Computed values

[r2SCAN+rVV10] amorphous InGaZnO4 with 6.9 OH per nm², surface Ga atom (bonded to 3 O, and to Cl of the adsorbate; 1.1 Å below the adsorbate-free surface's top heavy atom) beside reacted SiH2Cl2 (split into ClH2Si (on O) and Cl (on Ga)), coverage 0.86 per nm² (remark: one small patch, and a learned potential made the glass; the surface is metastable, as it has a lower form; other products may be lower): shortest Ga–O bond length = 1.83 Å, distance from Ga to its farthest bonded O neighbor = 1.91 Å, length of the Ga-Cl bond to the adsorbed species = 2.17 Å